{"compound": "Mo(110) (clean surface)", "system": "reaction MoO2Cl2 → MoO2Cl* + Cl* at a full inhibitor layer of C6H6 (bound by C6H6 → C6H5* + ½ H2; 2.6 per nm²), less one molecule per cell,, 1.54 nm² cell, gas at 10 Pa", "method": "transition-state theory on rev-vdW-DF2//r²SCAN+rVV10", "remark": "not checked against measurements; the product can fall back, so it assumes a further step that takes 1 s; with estimated vibrations", "log10 of the net turnover frequency in s⁻¹ at 250 °C, neglecting competing reactions": -1.1, "log10 of the net turnover frequency in s⁻¹ at 400 °C, neglecting competing reactions": -0.9, "log10 of the net turnover frequency in s⁻¹ at 550 °C, neglecting competing reactions": -0.7}
{"compound": "Ru(0001) (clean surface)", "system": "reaction Ru(cymene)(chd) → Ru(cymene)* + chd* (Ru(cymene)(chd) = (1,3-cyclohexadiene)(p-cymene)ruthenium) at a full inhibitor layer of butanethiol (bound by BuSH → C4H9S* + ½ H2; 5.7 per nm²), less one molecule per cell,, 1.57 nm² cell, gas at 10 Pa", "method": "transition-state theory on rev-vdW-DF2//r²SCAN+rVV10", "remark": "not checked against measurements; from a constrained structure, not a true saddle; the final products' energy is unknown; with estimated vibrations", "log10 of the net turnover frequency in s⁻¹ at 150 °C, neglecting competing reactions": -68.1, "log10 of the net turnover frequency in s⁻¹ at 250 °C, neglecting competing reactions": -55.6, "log10 of the net turnover frequency in s⁻¹ at 350 °C, neglecting competing reactions": -47.1}
{"compound": "amorphous Si3N4 surface with 4.3 NH2 nm⁻² and 4.3 NH nm⁻²", "system": "reaction [C5HF6O2]* + RuO4 → [C5HF6O2]O2RuO2* at a full inhibitor layer of hexafluoroacetylacetone (enol) (bound by Hhfac + NH2* → C5HO2F6* + NH3; 1.7 per nm²), 1.16 nm² cell, gas at 10 Pa", "method": "transition-state theory on r²SCAN+rVV10", "remark": "not checked against measurements; its edge-sharing tetrahedra may be unusually reactive; its electronic state is in doubt; one patch of a glass that a learned potential made; the product can fall back, so it assumes a further step that takes 1 s; the slab has a lower form; with estimated vibrations", "log10 of the net turnover frequency in s⁻¹ at 150 °C, neglecting competing reactions": -0.5, "log10 of the net turnover frequency in s⁻¹ at 250 °C, neglecting competing reactions": -1.7, "log10 of the net turnover frequency in s⁻¹ at 350 °C, neglecting competing reactions": -3.4}
{"compound": "bare W(110)", "system": "reaction Hf(MeCp)2Me(OMe) → Hf(MeCp)2(OMe)* + Me* (Hf(MeCp)2Me(OMe) = methoxo(methyl)bis(methylcyclopentadienyl)hafnium) at a full inhibitor layer of pyridine (bound by pyridine → C5H4N* + ½ H2; 4.7 per nm²), less one molecule per cell,, 1.48 nm² cell, gas at 10 Pa", "method": "transition-state theory on rev-vdW-DF2//r²SCAN+rVV10", "remark": "not checked against measurements; a product has no bond to the surface, and might desorb; the product can fall back, so it assumes a further step that takes 1 s; with estimated vibrations", "log10 of the net turnover frequency in s⁻¹ at 150 °C, neglecting competing reactions": -18.0, "log10 of the net turnover frequency in s⁻¹ at 250 °C, neglecting competing reactions": -17.2, "log10 of the net turnover frequency in s⁻¹ at 350 °C, neglecting competing reactions": -17.2}
{"compound": "methyl-functionalized amorphous SiO2 (model of SiOCH) with 2.8 Si-CH3/nm² and 1.4 OH/nm²", "system": "reaction O-H* + Al(iBu)3 → O-Al(iBu)2* + isobutane (Al(iBu)3 = triisobutylaluminium), 1.45 nm² cell, gas at 10 Pa", "method": "transition-state theory on optB88-vdW//r²SCAN+rVV10", "remark": "r2SCAN+rVV10 missed its lab check on sticking probabilities; crowded by its periodic images; one patch of a glass that a learned potential made; the slab may have a lower form", "log10 of the net turnover frequency in s⁻¹ at 150 °C, neglecting competing reactions": 4.3, "log10 of the net turnover frequency in s⁻¹ at 250 °C, neglecting competing reactions": 4.2, "log10 of the net turnover frequency in s⁻¹ at 350 °C, neglecting competing reactions": 4.2, "log10 of the net turnover frequency in s⁻¹ at 450 °C, neglecting competing reactions": 4.1}
{"compound": "amorphous HfO2 with 6.7×10¹⁴ OH/cm²", "system": "reaction [C6H5S]* + HfCl4 → Cl* + [C6H5S]HfCl3 at a full inhibitor layer of benzenethiol (bound by PhSH + OH* → C6H5S* + H2O; 4.2 per nm²), 1.19 nm² cell, gas at 10 Pa", "method": "transition-state theory on rev-vdW-DF2//r²SCAN+rVV10", "remark": "not checked against measurements; in the adsorbed product the ligand only bridges to the surface; one patch of a glass that a learned potential made; other bonds change too; with estimated vibrations", "log10 of the net turnover frequency in s⁻¹ at 150 °C, neglecting competing reactions": -6.4, "log10 of the net turnover frequency in s⁻¹ at 250 °C, neglecting competing reactions": -5.4, "log10 of the net turnover frequency in s⁻¹ at 350 °C, neglecting competing reactions": -4.7}
{"compound": "amorphous Al2O3 with 7.2×10¹⁴ OH/cm²", "system": "reaction O-H* + GeCl4 → O-GeCl3* + HCl, 1.11 nm² cell, gas at 10 Pa", "method": "transition-state theory on ωB97M-V//r²SCAN+rVV10", "remark": "r2SCAN+rVV10 missed its lab check on sticking probabilities; includes a surface proton's move; one patch of a glass that a learned potential made; the slab has a lower form", "log10 of the net turnover frequency in s⁻¹ at 150 °C, neglecting competing reactions": 4.2, "log10 of the net turnover frequency in s⁻¹ at 250 °C, neglecting competing reactions": 4.1, "log10 of the net turnover frequency in s⁻¹ at 350 °C, neglecting competing reactions": 3.7, "log10 of the net turnover frequency in s⁻¹ at 450 °C, neglecting competing reactions": 3.2}
{"compound": "bare TiN(100)", "system": "reaction Ru(tmm)(CO)3 → Ru(tmm)(CO)2* + CO* (Ru(tmm)(CO)3 = tricarbonyl(trimethylenemethane)ruthenium) at a full inhibitor layer of methanethiol (bound by MeSH → CH3S* + ½ H2; 6.2 per nm²), less one molecule per cell,, 1.78 nm² cell, gas at 10 Pa", "method": "transition-state theory on optB88-vdW//r²SCAN+rVV10", "remark": "not checked against measurements; an unconfirmed saddle; other bonds change too; with estimated vibrations", "log10 of the net turnover frequency in s⁻¹ at 150 °C, neglecting competing reactions": -25.7, "log10 of the net turnover frequency in s⁻¹ at 250 °C, neglecting competing reactions": -21.3, "log10 of the net turnover frequency in s⁻¹ at 350 °C, neglecting competing reactions": -18.8}
{"compound": "Cu(111) (clean surface)", "system": "reaction [C4H9O3P]H* + Hf(MeCp)2Me(OMe) → [C4H9O3P]Hf(MeCp)2(OMe)* + CH4 (Hf(MeCp)2Me(OMe) = methoxo(methyl)bis(methylcyclopentadienyl)hafnium) at a full inhibitor layer of butylphosphonic acid (bound by BuPO3H2 → PC4H10O3* + ½ H2; 5.4 per nm²), 1.48 nm² cell, gas at 10 Pa", "method": "transition-state theory on rev-vdW-DF2//r²SCAN+rVV10", "remark": "not checked against measurements; from a constrained structure, not a true saddle; the final products' energy is unknown; with estimated vibrations", "log10 of the net turnover frequency in s⁻¹ at 150 °C, neglecting competing reactions": -57.3, "log10 of the net turnover frequency in s⁻¹ at 250 °C, neglecting competing reactions": -46.8, "log10 of the net turnover frequency in s⁻¹ at 350 °C, neglecting competing reactions": -39.6}
{"compound": "bare C54-TiSi2(001) slab", "system": "reaction SiMe3(NMe2) → SiMe3* + NMe2* (with further changes of bonds; SiMe3(NMe2) = (dimethylamino)trimethylsilane), 1.57 nm² cell, gas at 10 Pa", "method": "transition-state theory on rev-vdW-DF2//r²SCAN+rVV10", "remark": "this method missed its lab check on sticking probabilities; includes a rearrangement of the surface; other bonds change too; the product can fall back, so it assumes a further step that takes 1 s; the slab has a lower form", "log10 of the net turnover frequency in s⁻¹ at 150 °C, neglecting competing reactions": -1.7, "log10 of the net turnover frequency in s⁻¹ at 250 °C, neglecting competing reactions": -2.5, "log10 of the net turnover frequency in s⁻¹ at 350 °C, neglecting competing reactions": -4.3, "log10 of the net turnover frequency in s⁻¹ at 450 °C, neglecting competing reactions": -5.7}